At the PET-MAD-S 1.6 (machine-learned potential) level, TiNbN₂ [No. 129] shows a formation energy of -1.6 eV atom⁻¹.

According to LDA, Hf₂CN [No. 187] has a formation energy of -1.6 eV atom⁻¹.